Computed values

[r2SCAN] ordered Cu₂Mg₀.₅Hg₀.₅SnSe₂Te₂ (space group Amm2, #38): volume = 27.2 Å³ per atom
[PET-MAD-S 1.6 (machine-learned potential)] HgPb₃S₆Sn₂ (space group C2/m, #12): shear modulus (Hill average) = 13.53 GPa, Young's modulus (Hill average) = 35.05 GPa, Poisson's ratio (Hill average) = 0.295, longitudinal speed of sound in a polycrystal = 2.656 km/s, transverse speed of sound in a polycrystal = 1.432 km/s, elastic Debye temperature = 160.1 K
[PBEsol] CGeZr₂ (space group P6₃/mmc, #194), with the lattice vectors of Zr₂PbC: calculated band gap = 0.00 eV
[mBJ] InBiSb2O8 (space group I-4): electron effective mass = 1.51 electron masses
[r2SCAN+D3(BJ)] HfS₄V (space group C2/m, #12): mean distance from the V site to its 6 nearest neighbours = 2.404 Å
[r2SCAN] CaSbO3 (space group C2/m): hole mass (harmonic mean over directions) = 1.044 m_e, shear modulus (Hill average) = 49.41 GPa, Young's modulus (Hill average) = 133.2 GPa, Poisson's ratio (Hill average) = 0.347, longitudinal speed of sound in a polycrystal = 6.410 km/s
[SevenNet-0 (machine-learned potential)] AgFeNi₂ (space group P4/mmm, #123) (remark: doubtful: it relaxed to a cell whose proportions differ from the given one's by over 8%): elastic constant C44 = 71.67 GPa, Poisson's ratio (Hill average) = 0.298, longitudinal speed of sound in a polycrystal = 4.166 km/s, transverse speed of sound in a polycrystal = 2.236 km/s, elastic Debye temperature = 316.3 K
[r2SCAN] AlNi₆Se₂ (space group I4mm, #107), with the lattice vectors of Ni₆AlTe₂: calculated band gap = 0.00 eV